Computed values

Crystal; Case; Functional; Remark; Stable charge with the Fermi level at the VBM of amorphous InGaZnO4 [e]; Stable charge with the Fermi level at the CBM of amorphous InGaZnO4 [e]
tungsten substituting for gallium together with added hydrogen near the amorphous SiO2/amorphous InGaZnO4 interface; 0.3 Å into the amorphous InGaZnO4 from interface 1; HSE06 hybrid DFT; "one site in one model; shallow levels aren't counted; the passivant doesn't stay bonded at the defect; its depth differs with its charge"; 4; 2
near-interface Zn_Hf in an a-HfO2/a-InGaZnO4 stack; 5.5 Å into the amorphous HfO2 from interface 2, at a site bonded to 7 O; TASK; "one site in one model; shallow levels aren't counted"; 0.00; -2
interstitial-type O defect near the boundary of non-crystalline Al2O3 on non-crystalline InGaZnO4; 1.5 Å into the amorphous InGaZnO4 from interface 2, bonded to 1 In + 2 O at charge +2, bonded to 1 Al + 1 Ga + 1 In + 1 Zn at charge -2; TASK; "one site in one model; shallow levels aren't counted; includes a wider rearrangement of the stack; its depth differs with its charge"; 1; -2